Crystal, Symmetry, Case, Method, Result
zinc blende GeSi, F4̄3m, substitutional gadolinium on the silicon site (Gd(Si)), DFT-r2SCAN, "net atomic charge of Gd from Bader analysis, defect charge state +1 1.47 e; net atomic charge of Gd from Bader analysis, defect charge state 0 1.50 e; net atomic charge of Gd from Bader analysis, defect charge state -1 1.53 e"
alpha-silicon nitride, P31c, "substitutional gadolinium on the silicon site (Gd(Si)), at the 6c position, 4 × N at ⟨d⟩ = 1.74 Å", DFT-r2SCAN, "net atomic charge of Gd from Bader analysis, defect charge state +1 2.06 e; net atomic charge of Gd from Bader analysis, defect charge state -1 1.95 e"
ZnInGaO4, R3m, Gd on Ga's site, DFT-r2SCAN, "net atomic charge of Gd from Bader analysis, defect charge state 0 2.13 e"